Computed values

According to BEEF-vdW, I substituting for Se (I_Se) in rocksalt ScSe (space group Fm-3m) (1-in-16 replacement) has a substitution energy of 2.3 eV.

At the HSE12s level, Rb substituting for K (next to 4 K, 3 Mg and 4 Sn) in K4MgCdSn2 (space group P-6m2) (1 in 16) shows a calculated HOMO-LUMO gap of 0.000 eV.

At the HSE06 hybrid DFT level, the (100) face of SrMnGe (space group P4/nmm) (t_film = 9.9 Å) shows a net spin moment of 1.2 Bohr magnetons per atom.

At the GFN1-xTB (tight binding) level, a neutral C vacancy (next to 3 Si and 1 Sn) in SnSi3C2Ge2 (space group P3m1) (32-atom cell) shows a mean density of states in a window of roughly ±0.4 eV centred on E_F of 0.221 states/eV per atom.

According to r2SCAN meta-GGA, Sc2ZrZn (space group P4/mmm) has an average volume per atom of 21 Å³ per atom.

At the r²SCAN+D3(BJ) level, a neutral Zr vacancy (V_Zr) in Hf2Zr2SnSe10 (space group P-3m1) (45-atom host supercell, chemical potentials taken from the elemental phases) shows an E_f of 8.4 eV.

According to PET-OMAD-S (machine-learned potential), the (010) face of Mo3GeSi5 (space group Imm2) (t_film = 9.6 Å) has a surface energy σ of 2.8 J/m2.

At the WC level, the (11-20) face of GeHfO3 (space group R3m) (t_film = 11.5 Å) shows a VBM depth below vacuum of 5.6 eV.